Computed values

TaNb4VN6 [P-6], +1% uniaxial strain along [1-100]
functional: r2SCAN
calculated Eg: 0.0 eV

ilmenite NiTiO3 [#148], +1.2% biaxial strain parallel to (0001)
functional: PBE
calculated Eg: 1.0 eV